DFT results

When randomly placed Nb atoms on Al sites in Al (space group No. 225) (defect-to-lattice-site ratio 12.0:100) is calculated with PBEsol, the shortest distance from Nb to the nearest Nb is 2.78 Å, the shortest distance from Nb to the nearest Al is 2.71 Å and the shortest distance from Al to the nearest Al is 2.69 Å.